* tetragonal FePd (001) contact to perovskite CaSnO3 (100): r²SCAN+rVV10 with HSE06 band edges (remark: this method failed a lab check: a barrier's change between two metals on one substrate) electron barrier 0.183 eV, hole barrier 4.02 eV
* interface of β-Al1.5In0.25Ga0.25O3 with β-(Al0.25Ga0.75)2O3 on a (−201) β-(Al0.25Ga0.75)2O3 substrate: a dielectric-dependent hybrid + spin-orbit coupling (remark: this method failed a lab check: barrier for holes) hole barrier from the first layer into the second -0.112 eV
* film of trigonal ZrS2 (0001) on trigonal CaMg2Bi2 (0001): r²SCAN+rVV10 work of separation 0.654 J/m², shortest distance across 2.56 Å, interface dipole 1.69 eV
* film of face-centered cubic Ag (111) on orthorhombic TiGe2 (001), coincidence cell 2: r²SCAN+rVV10 work of separation 2.09 J/m², shortest distance across 2.75 Å, contact potential 0.623 eV
* film of L-Mg2NF (001) on cubic InAs (110): r²SCAN+rVV10 work of separation 0.520 J/m², shortest distance across 2.35 Å, interface dipole -0.943 eV
* film of orthorhombic ScGe (010) on rutile RuO2 (110): r²SCAN+rVV10 work of separation 3.22 J/m², shortest distance across 2.00 Å, contact potential -2.46 eV
* In0.5Ga0.5P/In0.875Al0.125P on GaAs(001): HSE06 + spin-orbit coupling electron barrier from the first layer into the second -0.152 eV, hole barrier from the first layer into the second -0.0722 eV, calculated first layer's gap 1.94 eV, calculated second layer's gap 1.72 eV
* Au (111) on top of Ga2O3 (100) (β-gallia structure): r²SCAN+rVV10 spacing 2.69 Å